{"compound": "Cd2HgS3", "space_group": "Cmc21", "method": "HSE06", "average volume per atom [Å³ per atom]": 26}
{"compound": "Al3Au4Sr2Zn", "space_group": "C222, no. 21", "system": "Ag_Au (site 1 of 3), sublattice concentration 1/12", "method": "r²SCAN", "substitution energy [eV]": 0.8}
{"compound": "Nb5Se4 (101) surface", "space_group": "I4/m, no. 87", "system": "12.9 Å thick film", "method": "HSEsol", "density of states N(E) averaged over approximately E_F ± 0.2 eV [states/eV per atom]": 0.435}
{"compound": "Al2Pt3ZnZr3 (010) surface", "space_group": "Amm2, no. 38", "system": "18.3 Å thick film", "method": "PBEsol", "work function [eV]": 4.0}